Simulation summary

Within ωB97X-D3(BJ), the protolysis reaction VCl4(g) + CH3CH(CH3)OH(g) → V(CH3CH(CH3)O)Cl3(g) + HCl(g) is found to have a V-O distance (new bond in the first product) of 1.70 Å, a V-O Mayer bond order (new bond in the first product) of 1.25, a Hirshfeld charge on the V in the first product of 0.40 e, a H-Cl distance (new bond in the second product) of 1.28 Å and a H-Cl Mayer bond order (new bond in the second product) of 0.99.
gaseous V(O)Et3⁺ (doublet, rearranged, cation of: triethyloxovanadium) was studied in ωB97X-D3(BJ), where its V-O distance equals 1.541 Å and its shortest V-C distance equals 2.002 Å.